Simulation summary

| formula | symmetry | functional | remark | result |
|---|---|---|---|---|
| chalcopyrite cadmium tin arsenide | - | r2SCAN + spin-orbit coupling | The undoped crystal's own electrons and holes change the coefficient by 10 μV/K or more up to 10¹⁹ per cm³ at 300 K, up to 10¹⁹ at 600 K and up to 10²⁰ at 900 K, and the second set's often at heavier doping and lower temperature too. Those values, of which some even have their sign reversed, hang on the gap, and on giving electrons and holes the same relaxation time. r2SCAN usually makes a gap too narrow. HSE06 gives these bands a gap of 0.25 eV | Seebeck coefficient S (undoped, DOS scattering, 300 K) -63 μV K⁻¹; Seebeck coefficient S (undoped, DOS scattering, 600 K) -41 μV K⁻¹; Seebeck coefficient S (undoped, DOS scattering, 900 K) -31 μV K⁻¹ |
| Sb2Te5 | C2/m, No. 12 | r2SCAN + spin-orbit coupling | The undoped crystal's own electrons and holes change the coefficient by 10 μV/K or more up to 10¹⁹ per cm³ at 600 K and up to 10¹⁹ at 900 K, and the second set's often at heavier doping and lower temperature too. Those values, of which some even have their sign reversed, hang on the gap, and on giving electrons and holes the same relaxation time. r2SCAN usually makes a gap too narrow. HSE06 gives these bands a gap of 0.49 eV | Seebeck coefficient S (undoped, DOS scattering, 300 K) -344 μV K⁻¹; Seebeck coefficient S (undoped, DOS scattering, 600 K) -205 μV K⁻¹; Seebeck coefficient S (undoped, DOS scattering, 900 K) -141 μV K⁻¹ |
| ErS2 | P4/nmm, No. 129 | r2SCAN + spin-orbit coupling | The undoped crystal's own electrons and holes change the coefficient by 10 μV/K or more up to 10²⁰ per cm³ at 300 K, up to 10²¹ at 600 K and up to 10²¹ at 900 K, and the second set's often at heavier doping and lower temperature too. Those values hang on the overlap, and on giving electrons and holes the same relaxation time. r2SCAN can close a real gap | Seebeck coefficient S (undoped, DOS scattering, 300 K) 2 μV K⁻¹; Seebeck coefficient S (undoped, DOS scattering, 600 K) 3 μV K⁻¹; Seebeck coefficient S (undoped, DOS scattering, 900 K) 4 μV K⁻¹ |
| HgBeSe2 | I-42d | HSE06 + spin-orbit coupling | - | Seebeck coefficient S (undoped, DOS scattering, 900 K) -978 μV K⁻¹ |
| copper barium tin sulfide | P3_121, No. 152 | r2SCAN + spin-orbit coupling | The undoped crystal's own electrons and holes change the coefficient by 10 μV/K or more up to 10¹⁹ per cm³ at 900 K, and the second set's often at heavier doping and lower temperature too. Those values, of which some even have their sign reversed, hang on the gap, and on giving electrons and holes the same relaxation time. r2SCAN usually makes a gap too narrow. HSE06 gives these bands a gap of 1.60 eV | Seebeck coefficient S (undoped, DOS scattering, 600 K) -622 μV K⁻¹; Seebeck coefficient S (undoped, DOS scattering, 900 K) -405 μV K⁻¹ |
| ordered MgSn0.5Si0.5As2 | I-4, No. 82 | HSE06 + spin-orbit coupling | - | Seebeck coefficient S (undoped, DOS scattering, 900 K) -922 μV K⁻¹ |
| defect chalcopyrite cadmium gallium telluride | I-4, No. 82 | HSE06 + spin-orbit coupling | - | Seebeck coefficient S (undoped, DOS scattering, 900 K) -113 μV K⁻¹ |
| MoO8V2 | C2/m, No. 12 | r2SCAN + spin-orbit coupling | The undoped crystal's own electrons and holes change the coefficient by 10 μV/K or more up to 10²⁰ per cm³ at 300 K, up to 10²¹ at 600 K and up to 10²¹ at 900 K, and the second set's often at heavier doping and lower temperature too. Those values, of which some even have their sign reversed, hang on the gap, and on giving electrons and holes the same relaxation time. r2SCAN usually makes a gap too narrow. HSE06 gives these bands a gap of 0.82 eV | Seebeck coefficient S (undoped, DOS scattering, 300 K) -236 μV K⁻¹; Seebeck coefficient S (undoped, DOS scattering, 600 K) -146 μV K⁻¹; Seebeck coefficient S (undoped, DOS scattering, 900 K) -115 μV K⁻¹ |
| AsNdOZn | P4/nmm, No. 129 | HSE06 | - | Seebeck coefficient S (undoped, DOS scattering, 900 K) -758 μV K⁻¹ |
| ordered CuGa0.5Al0.5Se2 | I-4, No. 82 | r2SCAN + spin-orbit coupling | The undoped crystal's own electrons and holes change the coefficient by 10 μV/K or more up to 10¹⁸ per cm³ at 900 K, and the second set's often at heavier doping and lower temperature too. Those values hang on the gap, and on giving electrons and holes the same relaxation time. r2SCAN usually makes a gap too narrow. HSE06 gives these bands a gap of 1.73 eV | Seebeck coefficient S (undoped, DOS scattering, 600 K) -802 μV K⁻¹; Seebeck coefficient S (undoped, DOS scattering, 900 K) -519 μV K⁻¹ |
| InSeS | P21/c | r2SCAN + spin-orbit coupling | - | Seebeck coefficient S (undoped, DOS scattering, 900 K) -710 μV K⁻¹ |
| ordered Mg0.75Hg0.25Te | P-43m, No. 215 | HSE06 + spin-orbit coupling | - | Seebeck coefficient S (undoped, DOS scattering, 900 K) -938 μV K⁻¹ |
| Ag3Sn2Ge3P6 | I-43m | HSE06 + spin-orbit coupling | - | Seebeck coefficient S (undoped, DOS scattering, 300 K) -748 μV K⁻¹; Seebeck coefficient S (undoped, DOS scattering, 600 K) -326 μV K⁻¹; Seebeck coefficient S (undoped, DOS scattering, 900 K) -168 μV K⁻¹ |
| ordered GeSe0.25S0.75 | P-1, No. 2 | HSE06 + spin-orbit coupling | - | Seebeck coefficient S (undoped, DOS scattering, 900 K) -293 μV K⁻¹ |
| Ag2SSnTe3Zn | Cm, No. 8 | HSE06 + spin-orbit coupling | - | Seebeck coefficient S (undoped, DOS scattering, 300 K) -623 μV K⁻¹; Seebeck coefficient S (undoped, DOS scattering, 600 K) -326 μV K⁻¹; Seebeck coefficient S (undoped, DOS scattering, 900 K) -215 μV K⁻¹ |
| ErCuPb | P63mc | HSE06 | - | Seebeck coefficient S (undoped, DOS scattering, 300 K) 5 μV K⁻¹; Seebeck coefficient S (undoped, DOS scattering, 600 K) 13 μV K⁻¹; Seebeck coefficient S (undoped, DOS scattering, 900 K) 18 μV K⁻¹ |
| MgZn2P2 | P-3m1 | HSE06 + spin-orbit coupling | - | Seebeck coefficient S (undoped, DOS scattering, 600 K) -790 μV K⁻¹; Seebeck coefficient S (undoped, DOS scattering, 900 K) -517 μV K⁻¹ |
| Mg2ZnN2 | I4/mmm | r2SCAN + spin-orbit coupling | The undoped crystal's own electrons and holes change the coefficient by 10 μV/K or more up to 10¹⁸ per cm³ at 600 K and up to 10¹⁹ at 900 K, and the second set's often at heavier doping and lower temperature too. Those values, of which some even have their sign reversed, hang on the gap, and on giving electrons and holes the same relaxation time. r2SCAN usually makes a gap too narrow. HSE06 gives these bands a gap of 1.33 eV | Seebeck coefficient S (undoped, DOS scattering, 600 K) -583 μV K⁻¹; Seebeck coefficient S (undoped, DOS scattering, 900 K) -391 μV K⁻¹ |
| CrMg2N4Sr | Pmn2_1, No. 31 | r2SCAN + spin-orbit coupling | - | Seebeck coefficient S (undoped, DOS scattering, 900 K) 560 μV K⁻¹ |
| ZrGeTe4 | Cmc21 | HSE06 + spin-orbit coupling | - | Seebeck coefficient S (undoped, DOS scattering, 300 K) 380 μV K⁻¹; Seebeck coefficient S (undoped, DOS scattering, 600 K) 206 μV K⁻¹; Seebeck coefficient S (undoped, DOS scattering, 900 K) 132 μV K⁻¹ |
| GeLiTb | P-62m, No. 189 | r2SCAN + spin-orbit coupling | The undoped crystal's own electrons and holes change the coefficient by 10 μV/K or more up to 10²⁰ per cm³ at 300 K, up to 10²⁰ at 600 K and up to 10²¹ at 900 K, and the second set's often at heavier doping and lower temperature too. Those values, of which some even have their sign reversed, hang on the overlap, and on giving electrons and holes the same relaxation time. r2SCAN can close a real gap. In the DFT code and without spin-orbit coupling, HSE06 gives these bands no gap | Seebeck coefficient S (undoped, DOS scattering, 300 K) -75 μV K⁻¹; Seebeck coefficient S (undoped, DOS scattering, 600 K) -63 μV K⁻¹; Seebeck coefficient S (undoped, DOS scattering, 900 K) -54 μV K⁻¹ |
| YZnSn | P63/mmc | r2SCAN + spin-orbit coupling | The undoped crystal's own electrons and holes change the coefficient by 10 μV/K or more up to 10²¹ per cm³ at 300 K, up to 10²¹ at 600 K and up to 10²¹ at 900 K, and the second set's often at heavier doping and lower temperature too. Those values, of which some even have their sign reversed, hang on the overlap, and on giving electrons and holes the same relaxation time. r2SCAN can close a real gap. HSE06 gives these bands no gap | Seebeck coefficient S (undoped, DOS scattering, 300 K) -11 μV K⁻¹; Seebeck coefficient S (undoped, DOS scattering, 600 K) -10 μV K⁻¹; Seebeck coefficient S (undoped, DOS scattering, 900 K) -6 μV K⁻¹ |
| Cs2ZrSe3 | Cmcm | r2SCAN + spin-orbit coupling | - | Seebeck coefficient S (undoped, DOS scattering, 900 K) -148 μV K⁻¹ |
| ZrCuSiAs-type LaZnAsO | P4/nmm | HSE06 + spin-orbit coupling | - | Seebeck coefficient S (undoped, DOS scattering, 600 K) -880 μV K⁻¹; Seebeck coefficient S (undoped, DOS scattering, 900 K) -619 μV K⁻¹ |